Calculated properties

* VMnO<sub>3</sub> (Cc, no. 9): r2SCAN meta-GGA formation energy -2.36 eV per atom
* ZrAl<sub>2</sub>ZnN<sub>4</sub> (Pc, no. 7): r2SCAN meta-GGA formation energy -1.32 eV per atom